First-principles data

r²SCAN+U, with HSE06's ε∞ run on BiFe2SbO6 (space group R3) finished: static dielectric constant = 23.6
HSE06+MBD-FI (on r²SCAN+rVV10's structures) run on Mo2HfO8 (space group P-31c, trigonal), scheme: MBD-FI, parts: layers finished: exfoliation energy in HSE06+MBD-FI = 28.8 meV/Å²